{"formula": "Ca₄N₄Si", "sg": "P2₁/c", "case": "samarium replacing calcium, Wyck. 4e, frac. coords [0.05, 0.08, 0.38]", "xc": "DFT-HSE06", "remark": "4f levels left out", "transition level above valence band (+1/0) [eV]": 2.43, "transition level below conduction band (+1/0) [eV]": 0.03}
{"formula": "As₄Cu₂Mg₂Sr₃", "sg": "P3̄m1", "case": "iron replacing magnesium", "xc": "r²SCAN with HSE06 band edges", "transition level above valence band (0/-1) [eV]": 0.55, "transition level below conduction band (0/-1) [eV]": 0.44}
{"formula": "gallium mononitride (GaN)", "case": "tin replacing gallium neighboring a vacancy on the nitrogen sublattice", "xc": "DFT-r2SCAN", "transition level above valence band (+2/+1) [eV]": 1.83, "transition level above valence band (+1/0) [eV]": 2.00}
{"formula": "Al₂Cu₂STe₃", "sg": "C2", "case": "nitrogen replacing sulfur", "xc": "DFT-HSE06", "transition level above valence band (0/-1) [eV]": 0.06, "transition level below conduction band (0/-1) [eV]": 2.00}
{"formula": "K₃NaO₆Th₂", "sg": "C2/c", "case": "thorium-on-sodium antisite defect", "xc": "DFT-HSE06", "remark": "further charges may be stable", "transition level above valence band (+3/+2) [eV]": 4.26, "transition level below conduction band (+3/+2) [eV]": 1.01, "transition level above valence band (+2/0) [eV]": 4.82, "transition level below conduction band (+2/0) [eV]": 0.44}
{"formula": "triclinic dimagnesium diborate", "case": "chlorine replacing oxygen, 2i site at (0.27, 0.72, 0.51)", "xc": "DFT-HSE06", "transition level above valence band (+1/-1) [eV]": 4.67, "transition level below conduction band (+1/-1) [eV]": 2.50}
{"formula": "GeS₃Si", "sg": "P2₁/c", "case": "vacancy on the silicon sublattice", "xc": "DFT-HSE06", "transition level above valence band (0/-2) [eV]": 1.19, "transition level below conduction band (0/-2) [eV]": 1.71, "transition level above valence band (-2/-4) [eV]": 2.17, "transition level below conduction band (-2/-4) [eV]": 0.72}
{"formula": "cubic spinel zinc aluminum sulfide", "case": "sulfur-on-aluminum antisite defect", "xc": "DFT-HSE06", "transition level above valence band (+1/0) [eV]": 1.86, "transition level below conduction band (+1/0) [eV]": 1.57, "transition level above valence band (0/-1) [eV]": 2.15, "transition level below conduction band (0/-1) [eV]": 1.29}